Computed values

PBEsol gives potassium calcium antimonide (KCaSb) (P4/nmm) a computed smallest direct gap of 1.704 eV.
mBJ gives BaZrPb2O6 (P4mm) a computed smallest direct gap of 1.945 eV.
r²SCAN+D3(BJ) predicts that Br4I2NbO2Ta (Cm) has a computed smallest direct gap of 1.234 eV.
HSE06 gives monoclinic BaBiO3 (C2/m) (+2% biaxial strain in the (001) plane) a computed smallest direct gap of 1.800 eV.
HISS+SOC predicts that SSe7TiZr3 (P3m1) has a computed smallest direct gap of 1.066 eV.
HSE12s gives aluminum gallium telluride (AlGaTe3) (Cc) (+2% biaxial strain in the (100) plane, other dimensions held) a computed smallest direct gap of 1.365 eV, a strain-induced change in total energy of 4.453 meV per atom and an average in-plane normal stress (+ tensile, − compressive) of 1.032 GPa.
DSH gives orthorhombic S2Si (+5.4% shear strain between [100] and [010]) (remark: doubtful: differences from other cells or methods may come from unequal k-meshes, smearings or other settings) a computed smallest direct gap of 5.171 eV.
B1WC predicts that NbRb3SeTe3 (R3m) (-1.2% biaxial strain in the (0001) plane) has a computed smallest direct gap of 2.046 eV.
GW (G0W0 from r²SCAN) gives Ba2AuAs (R-3m) a computed smallest direct gap of 1.097 eV.
LDA gives Li2SrSe2 (P-3m1) a computed smallest direct gap of 2.884 eV.
r2SCAN gives Cd2Hg2ZnSe5 (Cm) (+1.5% biaxial strain in the (001) plane) a computed smallest direct gap of 0.377 eV.
In experiments on LiZnAs (F-43m), the band gap is 1.51 eV. LDA gives lithium zinc arsenide (LiZnAs) (R-3m) a computed smallest direct gap of 0.736 eV.